DFT results

| crystal | system | functional | remark | Bader topological charge of Kr [e] | Δr$_{max}$ of the host atoms [Å] | host strain energy [eV] |
|---|---|---|---|---|---|---|
| a-Si:H (10% H, H$_{12}$Si$_{108}$ cell) | one Kr atom, lowest-energy interstitial site of one cell, centre 2.48 Å from the nearest pristine host atom, shortest contact with the host Kr···H 2.69 Å, static configuration | r²SCAN+rVV10 | a learned potential made the glass | -0.02 | 0.24 | 0.07 |
| a-Nb$_2$O$_5$ | one Kr atom, lowest-energy interstitial site of one cell, centre 2.88 Å from the nearest pristine host atom, shortest contact with the host Kr···O 2.97 Å, static configuration | r²SCAN+rVV10 | a learned potential made the glass | 0.02 | 0.12 | 0.05 |
| a-HfAl$_2$O$_5$ | one Kr atom, at one cell's bottleneck, in a ring of 4 Al, 1 Hf and 5 O atoms, centred 1 Å from the nearest atom of the undisturbed glass, closest contact Kr to O 2.55 Å, at the transition state | r²SCAN+rVV10 | a learned potential made the glass; bonds of the glass change; one of the path's saddles is unconfirmed, so the barrier may be too low; a lower path may be missing | -0.04 | 1.61 | 3.66 |